Calculated properties

When an O atom (bonded to 1 In and 2 Ga; 2.55 Å from the defect) at an O vacancy holding one H (charge -1; as H on metal; the missing O was bonded to 3 Ga; nearest metals Ga at 1.6 Å, Ga at 1.7 Å, Ga at 2.1 Å, Ga at 3.4 Å and Ga at 3.5 Å) in In-Ga-Zn oxide (amorphous, 1:4:1 metal atomic ratio) is calculated with r2SCAN meta-GGA (remark: such values missed their lab check; a learned potential made the glass; metals trap two of the electrons, and in HSE06 such forms are almost never as stable as charge +1), the oxygen-17 quadrupolar coupling C_Q is 3.68 MHz and the asymmetry ηQ of the quadrupole coupling tensor is 0.84.

When a defect pair of an Al atom occupying an Y lattice site and an Al atom occupying an Y lattice site (AlY–AlY) in cubic O3Y2 (Ia-3, #206) (S = 1/2 center of charge -1 and roughly C1 symmetry, on one Y site coordinated by 6 O at 2.28 Å on average and another by 6 O at 2.28 Å on average) is calculated with r²SCAN on HSE06 geometries, the sum of Al atomic spin populations is 0.01 electrons, the sum of O atomic spin populations is 0.38 electrons and the sum of Y atomic spin populations is 0.61 electrons.

When an F atom (bonded to Si, and to Zr of the surface; one of 2 alike) of intact adsorbed SiF4 on ZrO2(-111) (monoclinic, hydroxylated, bridging OH at 4.5 nm⁻²) (adsorbate coverage of 0.75 per nm²) is calculated with HSE06 ΔSCF on r²SCAN+rVV10 geometries (remark: its lab check passed, but had no case like this; a bond of the surface opens), the F 1s BE (vs. E_vac of the adsorbate-free surface, one-point calibration to experiment) is 690.09 eV.

When a Zn atom (bonded to 4 O; 3.66 Å from the defect) at an O vacancy (charge +2; the missing O was bonded to 1 Ga and 3 Zn; nearest metals Zn at 2.0 Å, Zn at 2.1 Å, Zn at 2.1 Å, Ga at 2.5 Å and Zn at 3.2 Å) in In-Ga-Zn oxide (amorphous, 1:3:6 metal atomic ratio) is calculated with r2SCAN meta-GGA (remark: such values missed their lab check; a learned potential made the glass), the ⁶⁷Zn quadrupolar coupling constant C_Q is 23.0 MHz and the asymmetry ηQ of the quadrupole coupling tensor is 0.08.

When Pca2₁ Hf0.25Zr0.75O2 with 6.25% Gd on cation sites, compensated by vacancies on 1.56% of O sites (zero external stress, random alloy modelled by one Zr23Hf7Gd2O63 SQS) is calculated with r²SCAN+rVV10, the ECN(O) is 3.4 and the average bond length lav of O is 2.145 Å.

When HCHO* → HCO* + H* on Cp-precovered Ir(111) (1.9 Cp/nm²) (slab area 1.61 × 10⁻¹⁴ cm² per cell) is calculated with harmonic transition-state theory on rev-vdW-DF2 (remark: this method missed its lab check on clean surfaces' barriers; the layer has a lower arrangement that the search missed; any barrier to entering the layer is left out; the saddle is mainly another motion than the bond's breaking), the base-10 logarithm of the reaction probability per incident gas molecule at 300 °C, if not blocked by the layer is 0.0.

We ran RPBE//r²SCAN+rVV10 on the ligand transfer F* + Al(CH3)3 → CH3* + AlF(CH3)2, which hands CH3 to a top Hf atom (originally bonded to 6 F; already with 2 CH3 in place of as many F) on HfF4 surface with (100) orientation (periodic surface cell, 1.52 nm² in area) (remark: not checked against measurements) and found that its pre-reaction adsorption energy, negative for a bound state is 0.07 eV and its net reaction energy including product desorption, relative to the separated reactants, for the lowest-energy surface form found is 1.29 eV.

We ran HSE06 hybrid DFT on a Co atom occupying an Al lattice site (CoAl) in wurtzite AlN (P63mc, #186) (total magnetization (μB): 3 for q = -1, 2 for q = -2) (remark: such values missed their lab check) and found that its reorganization energy in charge state -1, from the optimized geometry of charge state -2 is 0.68 eV, its HR factor, q = -1, starting at the q = -2 geometry is 9.4, its effective mode energy in charge state -1, one-dimensional -1/-2 configuration coordinate is 64 meV, its reorganization energy in charge state -2, from the optimized geometry of charge state -1 is 0.62 eV, its HR factor, q = -2, starting at the q = -1 geometry is 9.2 and its effective mode energy in charge state -2, one-dimensional -1/-2 configuration coordinate is 57 meV.

When missing O atom near the interface of a Si4O5N2 film on Si(001) (4.7 Å into the amorphous Si4O5N2 from interface 1, total charge 0, reaction: among the atoms of Si-Si + HF, a step that breaks F-H and forms Si-H and Si-F) is calculated with r²SCAN+rVV10 (remark: one path at one site in one model; may include a change elsewhere in the stack; the products have a lower arrangement; not checked against measurements), the final-state energy relative to the isolated neutral site and gas-phase HF is -3.93 eV.

When an O atom (bonded to 3 In and 1 Ga at 2.04 to 2.29 Å) in a-In-Ga-O (cation ratio In:Ga = 3:1) (defect-free, melt-quenched sample 7) is calculated with r²SCAN with semicore states (remark: such values missed their lab check; a learned potential made the glass), the oxygen-17 quadrupolar coupling C_Q is 3.61 MHz.

We ran HSE06 hybrid DFT on a Ga dangling bond (backed by three N) with added H near the interface of Si3N4 on the polar faces of GaN (0.6 Å into the GaN from interface 1, the Ga face, (0001), of GaN against Si3N4) (remark: one site in one model; a lower structure may be missing; not checked against measurements) and found that its Eb vs. free H atom (EF = Ev + Eg/2 in GaN, > 0 if bound) is 2.44 eV.

When the oxidation of the silicon model compound Si(SiH3)3–H at the Si–H bond with HO2⁻ in water (extra explicit H2O: 4, etchant: 1 mol/L, reaction type: multistep oxidation) is calculated with PBE0-D3(BJ)/SMD//B3LYP-D4 (remark: this method missed its lab check; the change with temperature is unreliable), the log10 of the Eyring rate constant per bond (s⁻¹) at 80 °C and 1 M etchant is -0.5.

We ran RPBE on rescaled PBEsol geometries on a freestanding 0.68 nm thick membrane with (111) surface orientation, made of Pt (Fm-3m, #225) (3 atomic layers thick, top surface covered by an ordered fluorine overlayer at 7.5 atoms nm⁻², T = 300 K, current ∥ [10-1]) (remark: not checked against measurements) and found that its width-normalized ballistic conductance is 12.9 G₀/nm, its ballistic conductance per unit cross-sectional area is 1.45 ×10¹⁵ S/m², its conductance per unit cross section relative to bulk in the ballistic limit is 0.720, its conductivity normalised by its bulk value at the same constant τ is 0.586 and its ballistic conductance relative to the clean film along the same crystal direction is 0.800.

We ran LAK on r²SCAN geometries on an O atom (bonded to 1 In and 3 Zn; 3.29 Å from the defect) at an O vacancy holding one H (charge +1; as H on metal; the missing O was bonded to 1 In, 1 Ga and 2 Zn; nearest metals Zn at 1.8 Å, Zn at 1.9 Å, In at 2.2 Å, Ga at 2.3 Å and Zn at 3.4 Å) in amorphous In-Ga-Zn oxide (In:Ga:Zn = 2:1:3) (remark: such values missed their lab check; a learned potential made the glass) and found that its oxygen-17 quadrupolar coupling C_Q is -3.08 MHz.

When an O atom (bonded to 4 In; to 3 In without the defect; 2.77 Å from the defect) at an O vacancy holding one H (charge -1; as H on metal; the missing O was bonded to 4 In; nearest metals In at 1.9 Å, In at 1.9 Å, In at 2.2 Å, In at 2.7 Å and In at 3.9 Å) in In-Ga-Zn oxide (amorphous, 4:1:1 metal atomic ratio) is calculated with HSE06 on r²SCAN geometries (remark: such values missed their lab check; a learned potential made the glass; it may ionize in a larger cell; metals trap two of the electrons, and in HSE06 such forms are almost never as stable as charge +1), the oxygen-17 quadrupolar coupling C_Q is 3.10 MHz.

We ran RPBE on rescaled r²SCAN geometries on a suspended 0.45 nm diameter [100]-oriented nanowire of Si2Ti (Cmcm, #63) (modeled as a periodic TiSi3 cell of 4 atoms) (remark: partly reconstructed from the ideal cut) and found that its density of states at the Fermi level is 0.886 states/(eV atom).

When Nb at an interstitial site (Nb_i) in MoN (Pnma, #62) is calculated with RPBE on r²SCAN geometries (remark: not checked against measurements; the perfect host can distort, which makes this less sure; it pushes an atom of Mo off its site), the dissolution energy of Nb, referenced to bulk Nb is 6.45 eV.

When an O atom (bonded to 2 Ga and 1 Zn; to 2 Ga and 2 Zn without the defect; 2.97 Å from the defect) at an O vacancy (charge 0; the missing O was bonded to 3 Ga and 1 Zn; nearest metals Ga at 1.6 Å, Ga at 1.7 Å, Ga at 2.1 Å, Zn at 2.4 Å and Ga at 3.1 Å) in a-Ga-Zn-O (cation ratio Ga:Zn = 1:2) is calculated with HSE06 on r²SCAN geometries (remark: such values missed their lab check; a learned potential made the glass), the oxygen-17 quadrupolar coupling C_Q is 5.15 MHz.

When the SiH3CH3* → CH3* + SiH3* step on Si-terminated CoSi2(111) already holding 6.3 CH2CHCH2* per nm² (slab area 1.12 × 10⁻¹⁴ cm² per cell) is calculated with harmonic transition-state theory on RPBE//rev-vdW-DF2 (remark: the barrier may be too high, as the path starts above the reactants' lowest state; a structure isn't fully relaxed; the surface itself rearranges; the layer rearranges into a higher form than its reference, and a lower one may exist; the search may have missed a lower arrangement of the layer; the barrier may be too low, as DFT didn't follow the whole path), the base-10 logarithm of the reaction probability per incident gas molecule at 300 °C, if not blocked by the layer is -40.3.

We ran HSE06 ΔSCF on r²SCAN geometries on C on O's site next to interstitial Li in α-quartz SiO2 (P3221) (charge -1, atom: O with 1 Si at 1.55 Å and 1 Li at 1.76 Å, 1.8 Å from the defect) (remark: such values missed their lab check) and found that its EB(O 1s) − EB(O 1s, perfect crystal) is -3.97 eV.

We ran r²SCAN+rVV10 on the reaction Si2H6(g) → SiH3* + SiH3* (dissociative adsorption; SiH3 goes to the Sb atom and SiH3 to the Ga atom) at two bonded surface atoms (bare Ga and bare Sb) on adsorbate-free GaSb(110) (slab model with a 1.58 nm² lateral cell) and found that its difference in zero-point energy between the transition state and the adsorbed state is -0.05 eV, its zero-point correction to ETS, with the separated reactants as the zero of energy is -0.03 eV, its zero-point energy correction to the adsorption energy before reaction is 0.02 eV and its ΔZPE of reaction (separated reactants → product) is 0.01 eV.

We ran r2SCAN meta-GGA on the V_Si–Cl complex in Si2W (I4/mmm, #139) (Cl adjacent to 5 W and 5 Si) and found that its d_min(Cl-W) is 2.40 Å, its d_min(Cl-Si) is 2.63 Å and its off-center displacement of Cl from the vacancy at the nearest ideal Si site is 0.23 Å.

When vacancy-assisted Ca migration in Ni2Si (Pnma, #62) (replacing nickel, paired with a nickel vacancy, b the shortest and c the longest axis) is calculated with r2SCAN meta-GGA (remark: this method missed its lab check; an upper bound), the diffusion activation energy at constant vacancy concentration is 1.22 eV.

We ran r2SCAN meta-GGA on the (010) surface of IrSi (Pnma) (MnP-type structure, axes b < a < c, 16.3 Å slab, relaxed in the 1×1 cell, cut between atomic planes 1.63 Å apart, with Ir and Si outermost on both sides, for the Si atom 1.53 Å below the outermost atom) (remark: r2SCAN probably overstates the clean faces' magnetism) and found that its z − z_bulk (z along the outward surface normal) is 0.00 Å, its lateral atomic relaxation from the bulk-truncated position is 0.01 Å, its Bader charge is 1.58 e and its d_min(Si-Ir) is 2.321 Å.